Simulation summary

CH2CHCCH* → CHCHCCH* + H* on Ru(10-11) by RPBE//rev-vdW-DF2 -> intrinsic activation energy of the surface step, from the adsorbed reactant 0.32 eV, E_TS − E(gas-phase reactant) -2.46 eV
reaction MoO2(CH3C(O)CHC(CH2)O)(acac)* → MoO2(acac)* + CH3C(O)CHC(CH2)O* on Mo(321), acac: acetylacetonate by optB88-vdW//rev-vdW-DF2 (remark: the same calculation in rev-vdW-DF2 missed its lab check; the barrier may be far too high, as the path may not begin at the reactant's lowest pose; an earlier saddle may be higher) -> intrinsic activation energy of the surface step, from the adsorbed reactant 0.54 eV